First-principles data

NbNiAs, slab model of the (100) surface, thickness t ≈ 9 Å by DFT (PBEsol) => DOS near EF (about ±0.2 eV) 0.723 states/eV per atom
Sc₂NiAs(010) [Amm2], slab thickness = 7.3 Å by DFT (PBEsol) => surface energy 1.71 J/m^2
Li₂MnSiO₄ [Pmn2₁], Bi_Mn, substituted fraction x = 1/4 by AM05 => calculated widest band gap in the vicinity of the Fermi level 1.201 eV, calculated energy separation between the highest filled and lowest empty states 0.632 eV
Ca₂ZnN₂(100) [I4/mmm], slab thickness = 7.1 Å by DFT (PBEsol) => electron work function 2.59 eV
HfRu₂Si₂(100) [I4/mmm], slab thickness = 4.0 Å by HSE06 hybrid DFT => electron work function 4.86 eV
open-framework Si (Si24) [Cmcm], Na substituting for Si (site 2 of 3), 1 in 36 by DFT (PBEsol) => net spin magnetic moment per cell 1 μ_B, highest spin moment of any atom 0.167 μ_B
Ir₅Rh₄Co(101) [P4/mmm], slab thickness = 10.6 Å by r2SCAN meta-GGA (remark: doubtful) => electron work function 4.71 eV
MoAs [P-6m2], (11-20) surface, 8.3 Å film by r2SCAN meta-GGA => electron work function 4.61 eV
SnGeO₃ [R3̄] by MVS => onset energy of strong light absorption (abs. coeff. 10/μm) 3.610 eV, reflectance (589 nm) 12.68 %, real refractive index (589 nm) 2.106, imaginary part of the refractive index at 589 nm 0.000, real refractive index (193 nm) 1.765, imaginary part of the refractive index at 193 nm 0.742
InGaTe₃(100) [C2], slab thickness = 12.8 Å by HSE06 hybrid DFT => mean nearest-neighbor separation 2.666 Å, separation of the film's two opposite outermost atomic planes 12.39 Å, minimum atomic pair distance r_min 2.555 Å
MgScHfFe [P4mm], neutral Hf-on-Fe antisite, 32-atom cell by HSE06 hybrid DFT => DOS near EF (about ±0.4 eV) 0.581 states/eV per atom
Ti₅Al₂N₃ [R3̄m], Hf_Ti (site 2 of 3), substituted fraction x = 1/20 by r2SCAN+rVV10 => DOS near EF (about ±0.4 eV) 0.431 states/eV per atom
Ba₃Ta₂CrO₉ [P3̄m1] by HSE06 hybrid DFT (remark: doubtful: it includes the strain energy of another functional's geometry) => heat of formation -2.94 eV atom⁻¹
Sn₄PtS₅Se₅ [Cm], free-standing 2D crystal, number of layers: 2 by optPBE-vdW (remark: doubtful) => electron affinity 5.27 eV
TaNb₃Se₃S₃ [Pm] by LAK (remark: doubtful: it includes the strain energy of another functional's geometry) => ΔH_mix relative to Nb₄Se₃S₃ (Pm) and Ta₄Se₃S₃ (Pm) -9.570 meV/atom
AuGaS₂(010) [Cc], slab thickness = 4.2 Å by HSE06 hybrid DFT => calculated E_gap 2.69 eV